Calculated properties

Task: estimate the PBEsol+DMFT result for Fe3Ge in Pm-3m.
Answer: largest paramagnetic-state d-shell local moment at long times 1.515 μ_B, max. d-shell μ_inst 2.180 μ_B and mass enhancement m*/m 3.903

Task: estimate the PBEsol+DMFT result for Cr3TeSe8 in P-3m1.
Answer: largest paramagnetic-state d-shell local moment at long times 3.022 μ_B and max. d-shell μ_inst 3.293 μ_B

Task: estimate the PBEsol+DMFT result for double perovskite MoFeCa2O6.
Answer: largest paramagnetic-state d-shell local moment at long times 4.669 μ_B and max. d-shell μ_inst 4.705 μ_B

Q: What does PBEsol+DMFT give for a neutral F vacancy (Vac_{F}) (site 6 of 6) in SnVBaF6 in P1 (27-atom simulation cell)?
A: The largest paramagnetic-state d-shell local moment at long times is 3.119 μ_B and the max. d-shell μ_inst is 3.192 μ_B.

Task: estimate the PBEsol+DMFT result for Ag replacing vanadium (Ag_{V}) in V2CaO5 in P2_1/m (1 of 8 replaced).
Answer: largest paramagnetic-state d-shell local moment at long times 0.984 μ_B and max. d-shell μ_inst 1.604 μ_B

Q: What does PBEsol+DMFT give for a neutral Mn vacancy (site 2 of 2) in Mn3PtN in P-4m2 (40-atom cell)?
A: The largest paramagnetic-state d-shell local moment at long times is 3.249 μ_B and the max. d-shell μ_inst is 3.489 μ_B.

Task: estimate the PBEsol+DMFT result for Ni2YSiP in I4mm.
Answer: largest paramagnetic-state d-shell local moment at long times 0.039 μ_B and max. d-shell μ_inst 0.971 μ_B

Task: estimate the PBEsol+DMFT result for Co4Ca2Ge3P in P4mm.
Answer: largest paramagnetic-state d-shell local moment at long times 0.273 μ_B and max. d-shell μ_inst 1.394 μ_B

Task: estimate the PBEsol+DMFT result for MoTiV2O8 in Cmm2.
Answer: largest paramagnetic-state d-shell local moment at long times 1.853 μ_B and max. d-shell μ_inst 2.161 μ_B

Q: What does PBEsol+DMFT give for the (001) surface of Pd4Te in P-421c (8.6 Å film)?
A: The largest paramagnetic-state d-shell local moment at long times is 0.055 μ_B, the max. d-shell μ_inst is 0.669 μ_B and the mass enhancement m*/m is 1.085.

Q: What does PBEsol+DMFT give for MnCo5Ga6 in Immm?
A: The largest paramagnetic-state d-shell local moment at long times is 2.511 μ_B and the max. d-shell μ_inst is 2.918 μ_B.

Task: estimate the PBEsol+DMFT result for Heusler Fe2MnSi.
Answer: largest paramagnetic-state d-shell local moment at long times 2.696 μ_B and max. d-shell μ_inst 3.036 μ_B

Q: What does PBEsol+DMFT give for ZrHf2Mn2S8 in C2?
A: The largest paramagnetic-state d-shell local moment at long times is 4.756 μ_B and the max. d-shell μ_inst is 4.782 μ_B.

Q: What does PBEsol+DMFT give for Au replacing Ge (Au_{Ge}) in Mn3Ge in Pm-3m (1 of 8 replaced)?
A: The largest paramagnetic-state d-shell local moment at long times is 1.951 μ_B and the max. d-shell μ_inst is 2.626 μ_B.

Q: What does PBEsol+DMFT give for Lu replacing Pd (Lu_{Pd}) in L12 Pd3V (1 of 24 replaced)?
A: The largest paramagnetic-state d-shell local moment at long times is 2.004 μ_B and the max. d-shell μ_inst is 2.586 μ_B.

Q: What does PBEsol+DMFT give for MnW2Ti(110) in F-43m (4.3 Å slab)?
A: The largest paramagnetic-state d-shell local moment at long times is 0.594 μ_B, the max. d-shell μ_inst is 2.127 μ_B and the mass enhancement m*/m is 1.302.

Q: What does PBEsol+DMFT give for Lu substituting for Y in YHfCo4 in F-43m (1 in 4)?
A: The largest paramagnetic-state d-shell local moment at long times is 0.324 μ_B and the max. d-shell μ_inst is 1.498 μ_B.

Q: What does PBEsol+DMFT give for the (100) surface of Ta2MoGa2 in P4/mbm (6.7 Å film)?
A: The largest paramagnetic-state d-shell local moment at long times is 0.138 μ_B, the max. d-shell μ_inst is 1.767 μ_B and the mass enhancement m*/m is 1.044.

Task: estimate the PBEsol+DMFT result for ScMnGe in P4/nmm.
Answer: largest paramagnetic-state d-shell local moment at long times 2.302 μ_B and max. d-shell μ_inst 2.834 μ_B

Task: estimate the PBEsol+DMFT result for Pd6RhPtMn in Cm (remark: not the ground state).
Answer: largest paramagnetic-state d-shell local moment at long times 4.048 μ_B and max. d-shell μ_inst 4.136 μ_B

Q: What does PBEsol+DMFT give for Fe11Si5 in Pm-3m?
A: The largest paramagnetic-state d-shell local moment at long times is 2.375 μ_B and the max. d-shell μ_inst is 2.631 μ_B.

Q: What does PBEsol+DMFT give for InFe2Ba3O9 in P-3m1?
A: The largest paramagnetic-state d-shell local moment at long times is 3.425 μ_B and the max. d-shell μ_inst is 3.629 μ_B.

Task: estimate the PBEsol+DMFT result for Si replacing Ga (Si_{Ga}) in GaMnCu2Se4 in I-42m (1 of 4 replaced).
Answer: largest paramagnetic-state d-shell local moment at long times 4.302 μ_B and max. d-shell μ_inst 4.367 μ_B

Task: estimate the PBEsol+DMFT result for Mo7CrN8 in P3m1.
Answer: largest paramagnetic-state d-shell local moment at long times 0.428 μ_B and max. d-shell μ_inst 1.909 μ_B

Q: What does PBEsol+DMFT give for Zn replacing Pt (Zn_{Pt}) in CuPtCoTi in Pmmm (1 of 8 replaced)?
A: The largest paramagnetic-state d-shell local moment at long times is 0.125 μ_B and the max. d-shell μ_inst is 1.613 μ_B.

Task: estimate the PBEsol+DMFT result for Cr replacing Cd (Cr_{Cd}) in rocksalt CdS (1 of 27 replaced).
Answer: largest paramagnetic-state d-shell local moment at long times 3.722 μ_B and max. d-shell μ_inst 3.852 μ_B

Task: estimate the PBEsol+DMFT result for W replacing Mn (W_{Mn}) in MnB2 in P6/mmm (1 of 8 replaced) (remark: not the ground state).
Answer: largest paramagnetic-state d-shell local moment at long times 1.606 μ_B and max. d-shell μ_inst 2.387 μ_B

Q: What does PBEsol+DMFT give for Al4Ti2Hf(101) in I4/mmm (4.1 Å slab)?
A: The largest paramagnetic-state d-shell local moment at long times is 0.683 μ_B, the max. d-shell μ_inst is 1.760 μ_B and the mass enhancement m*/m is 1.633.

Q: What does PBEsol+DMFT give for NbVSe4 in C2/m?
A: The largest paramagnetic-state d-shell local moment at long times is 0.982 μ_B, the max. d-shell μ_inst is 2.011 μ_B and the mass enhancement m*/m is 1.810.

Task: estimate the PBEsol+DMFT result for Mg7PdC4 in Immm (close pair).
Answer: largest paramagnetic-state d-shell local moment at long times 0.030 μ_B and max. d-shell μ_inst 0.633 μ_B

Task: estimate the PBEsol+DMFT result for Fe replacing Al (Fe_{Al}) in NiAs-type AlAs in P6_3/mmc (1 of 18 replaced).
Answer: largest paramagnetic-state d-shell local moment at long times 2.033 μ_B and max. d-shell μ_inst 2.401 μ_B

Task: estimate the PBEsol+DMFT result for Cl replacing S (Cl_{S}) in ordered FeS0.5Se0.5 in P4mm (1 of 8 replaced).
Answer: largest paramagnetic-state d-shell local moment at long times 0.494 μ_B and max. d-shell μ_inst 1.913 μ_B